Computed values

crystal & case & method & remark & initial-state Zn 1s core-level binding energy shift relative to the Zn average in the defect-free film [eV] & initial-state Zn 1s core-level shift (CLS) from the same atom's binding energy in the pristine structure [eV] \\
\hline
amorphous GaZnO_x (Ga/Zn = 2/1) & Zn atom (bonded to 4 O; 3.98 Å from the defect) at interstitial H (charge -1; as a hydroxyl; nearest metals Ga at 2.4 Å, Zn at 2.5 Å, Ga at 2.7 Å, Zn at 2.8 Å and Ga at 2.9 Å) & r2SCAN meta-GGA & not checked against measurements; a learned potential made the glass; metals trap two of the electrons; includes a lasting rearrangement of the glass; without the cell's charged background, about 0.2 eV higher per unit of positive charge; with the core hole its sign may differ & -0.08 & -0.08 \\
amorphous 5:1:6 indium-gallium-zinc oxide & Zn atom (bonded to 5 O; to 6 O without the defect; 2.67 Å from the defect) at an O vacancy holding one H (charge +1; as H on metal; the missing O was bonded to 2 In and 2 Zn; nearest metals In at 1.8 Å, In at 2.1 Å, Zn at 2.4 Å, Zn at 2.7 Å and Zn at 2.9 Å) & r2SCAN meta-GGA & not checked against measurements; a learned potential made the glass; includes a lasting rearrangement of the glass; without the cell's charged background, about 0.2 eV higher per unit of positive charge; with the core hole its sign may differ & 0.14 & 0.38 \\
amorphous 2:1:3 indium-gallium-zinc oxide & Zn atom (bonded to 4 O; 3.25 Å from the defect) at interstitial H (charge +1; as a hydroxyl; nearest metals In at 2.5 Å, Zn at 2.6 Å, In at 2.6 Å, Zn at 2.7 Å and Zn at 2.8 Å) & r2SCAN meta-GGA & not checked against measurements; a learned potential made the glass; without the cell's charged background, about 0.2 eV higher per unit of positive charge; with the core hole its sign may differ & 0.18 & 0.02 \\
amorphous 1:3:6 indium-gallium-zinc oxide & Zn atom (bonded to 4 O; 2.86 Å from the defect) at an O vacancy (charge +2; the missing O was bonded to 4 Zn; nearest metals Zn at 2.1 Å, Zn at 2.6 Å, Zn at 2.8 Å, Zn at 2.9 Å and Ga at 3.5 Å) & r2SCAN meta-GGA & not checked against measurements; a learned potential made the glass; without the cell's charged background, about 0.2 eV higher per unit of positive charge; with the core hole its sign may differ & 0.28 & 0.49 \\
amorphous InZnO_x (In/Zn = 1/2) & Zn atom (bonded to 4 O; 2.93 Å from the defect) at interstitial H (charge -1; as H on metal; nearest metals Zn at 1.7 Å, In at 2.0 Å, Zn at 2.7 Å, In at 2.8 Å and Zn at 2.9 Å) & r2SCAN meta-GGA & not checked against measurements; a learned potential made the glass; usually not the lowest form at this charge; includes a lasting rearrangement of the glass; without the cell's charged background, about 0.2 eV higher per unit of positive charge; with the core hole its sign may differ & 0.02 & 0.04 \\
amorphous GaZnO_x (Ga/Zn = 1/5) & Zn atom (bonded to 3 O and 1 H; to 4 O without the defect; 1.89 Å from the defect) at an O vacancy holding one H (charge +1; as H on metal; the missing O was bonded to 2 Ga and 1 Zn; nearest metals Ga at 1.7 Å, Zn at 2.0 Å, Ga at 2.9 Å, Zn at 3.1 Å and Ga at 3.4 Å) & r2SCAN meta-GGA & not checked against measurements; a learned potential made the glass; without the cell's charged background, about 0.2 eV higher per unit of positive charge; with the core hole its sign may differ & 0.90 & 0.70 \\
amorphous InZnO_x (In/Zn = 2/1) & Zn atom (bonded to 4 O; 3.32 Å from the defect) at an O vacancy (charge +2; the missing O was bonded to 3 In; nearest metals In at 2.0 Å, In at 2.3 Å, Zn at 3.3 Å, In at 3.3 Å and In at 3.6 Å) & r2SCAN meta-GGA & not checked against measurements; a learned potential made the glass; the structure isn't a minimum in HSE06; includes a lasting rearrangement of the glass; without the cell's charged background, about 0.2 eV higher per unit of positive charge; with the core hole its sign may differ & 0.28 & -0.35 \\
amorphous GaZnO_x (Ga/Zn = 1/2) & Zn atom (bonded to 4 O; 2.56 Å from the defect) at interstitial H (charge -1; as a hydroxyl; nearest metals Zn at 2.4 Å, Zn at 2.6 Å, Zn at 2.6 Å, Zn at 2.6 Å and Zn at 2.7 Å) & r2SCAN meta-GGA & not checked against measurements; a learned potential made the glass; metals trap two of the electrons, and in HSE06 such forms are almost never as stable as charge +1; includes a lasting rearrangement of the glass; without the cell's charged background, about 0.2 eV higher per unit of positive charge; with the core hole its sign may differ & 0.32 & -0.23 \\
amorphous InZnO_x (In/Zn = 1/5) & Zn atom (bonded to 4 O; 3.45 Å from the defect) at an O vacancy (charge +2; the missing O was bonded to 4 Zn; nearest metals Zn at 2.2 Å, Zn at 2.2 Å, Zn at 2.3 Å, Zn at 2.6 Å and In at 2.9 Å) & r2SCAN meta-GGA & not checked against measurements; a learned potential made the glass; without the cell's charged background, about 0.2 eV higher per unit of positive charge; with the core hole its sign may differ & -0.03 & -0.25 \\
amorphous In-Ga-Zn oxide (In:Ga:Zn = 2:1:2) & Zn atom (bonded to 4 O; 3.98 Å from the defect) at an O vacancy holding one H (charge +1; as H on metal; the missing O was bonded to 2 In and 1 Ga; nearest metals In at 2.0 Å, Ga at 2.0 Å, In at 2.1 Å, Ga at 3.2 Å and Zn at 3.6 Å) & r2SCAN meta-GGA & not checked against measurements; a learned potential made the glass; includes a lasting rearrangement of the glass; without the cell's charged background, about 0.2 eV higher per unit of positive charge; with the core hole its sign may differ & -0.07 & 0.04 \\
amorphous 1:1:4 indium-gallium-zinc oxide & Zn atom (bonded to 4 O; 3.64 Å from the defect) at an O vacancy with one H 3.4 Å away (charge -1; as H on metal; the missing O was bonded to 1 Ga and 2 Zn; the metals nearest to the vacant site are Zn at 1.6 Å, Zn at 1.7 Å, Zn at 2.1 Å, Zn at 2.2 Å and Zn at 3.3 Å) & r2SCAN meta-GGA & not checked against measurements; a learned potential made the glass; it may ionize in a larger cell; metals trap two of the electrons, and in HSE06 such forms are almost never as stable as charge +1; includes a lasting rearrangement of the glass; without the cell's charged background, about 0.2 eV higher per unit of positive charge; with the core hole its sign may differ & 0.16 & -0.16 \\
amorphous Ga-Zn oxide (Ga:Zn = 1:1) & Zn atom (bonded to 4 O; 3.51 Å from the defect) at interstitial H (charge -1; as H on metal; nearest metals Ga at 1.6 Å, Zn at 2.2 Å, Ga at 2.5 Å, Zn at 2.9 Å and Zn at 3.0 Å) & r2SCAN meta-GGA & not checked against measurements; a learned potential made the glass; usually not the lowest form at this charge; without the cell's charged background, about 0.2 eV higher per unit of positive charge; with the core hole its sign may differ & 0.41 & 0.17 \\
amorphous In-Zn oxide (In:Zn = 1:3) & Zn atom (bonded to 4 O; 2.73 Å from the defect) at an O vacancy holding one H (charge -1; as H on metal; the missing O was bonded to 2 In and 1 Zn; nearest metals Zn at 1.9 Å, In at 2.1 Å, In at 2.2 Å, Zn at 2.6 Å and Zn at 2.9 Å) & r2SCAN meta-GGA & not checked against measurements; a learned potential made the glass; it may ionize in a larger cell; metals trap two of the electrons, and in HSE06 such forms are almost never as stable as charge +1; without the cell's charged background, about 0.2 eV higher per unit of positive charge; with the core hole its sign may differ & 0.45 & -0.01 \\
amorphous In-Ga-Zn oxide (In:Ga:Zn = 1:2:1) & Zn atom (bonded to 4 O; 2.58 Å from the defect) at an O vacancy with two H 2.2 and 4.7 Å away (charge +2; as one H on metal and a hydroxyl; the missing O was bonded to 2 In, 1 Ga and 1 Zn; the metals nearest to the vacant site are Zn at 2.0 Å, Ga at 2.1 Å, In at 2.5 Å, In at 2.9 Å and Ga at 3.2 Å) & r2SCAN meta-GGA & not checked against measurements; a learned potential made the glass; without the cell's charged background, about 0.2 eV higher per unit of positive charge; with the core hole its sign may differ & -0.32 & 0.04 \\
amorphous In-Ga-Zn oxide (In:Ga:Zn = 4:2:3) & Zn atom (with a share of the trapped electrons; neighbours O at 1.93, 2.00 and 2.08 Å; nearest metal In at 2.52 Å; 1.8 Å from the defect) at an O vacancy with one H 2.7 Å away (charge -1; as H on metal; the missing O was bonded to 1 In, 1 Ga and 1 Zn; the metals nearest to the vacant site are Zn at 1.8 Å, In at 1.8 Å, In at 2.8 Å, In at 2.9 Å and Ga at 3.1 Å) & r2SCAN meta-GGA & not checked against measurements; a learned potential made the glass; metals trap two of the electrons, and in HSE06 such forms are almost never as stable as charge +1; without the cell's charged background, about 0.2 eV higher per unit of positive charge; with the core hole its sign may differ & 0.27 & 0.44 \\
amorphous GaZnO_x (Ga/Zn = 5/1) & Zn atom (bonded to 4 O; 2.78 Å from the defect) at an O vacancy holding one H (charge +1; as H on metal; the missing O was bonded to 3 Ga; nearest metals Ga at 1.8 Å, Ga at 1.8 Å, Ga at 2.0 Å, Zn at 2.9 Å and Ga at 3.0 Å) & r2SCAN meta-GGA & not checked against measurements; a learned potential made the glass; without the cell's charged background, about 0.2 eV higher per unit of positive charge; with the core hole its sign may differ & 0.12 & 0.06 \\